Crystal & Space group & System & Functional & Remark & Result \\
\hline
tetragonal LuBi2O4At & P4/mmm, #123 & point defect Sn_Bi, 1-in-8 replacement & PET-MAD-S 1.6 (machine-learned potential) & - & substitution energy E_sub 0.41 eV \\
monoclinic PdSiS3 & C2/m, #12 & - & LDA & doubtful: it includes the strain energy of another functional's geometry & ΔE_f -0.63 eV atom⁻¹ \\
monoclinic ScBiS2 & C2/c, #15 & (010) facet, film 5.5 angstroms in thickness & r²SCAN & - & E_surf 0.62 J m⁻² \\
orthorhombic Ba2MgAs2 & Cmc2_1, #36 & (100) facet, film 6.8 angstroms in thickness & HSE06 & - & E_surf 0.83 J m⁻² \\